Simulation summary

Q: What does DFT (PBEsol) give for Os1 P4 Si4 (P1, #1) (+1.5% uniaxial deformation along [010])?
A: The total (electronic + ionic) dielectric constant is 18.7.